Computed values

tetragonal Cr2NiB2 (No. 127) by PBEsol => electronic density of states near the Fermi level (within about 0.4 eV) 0.720 states/eV per atom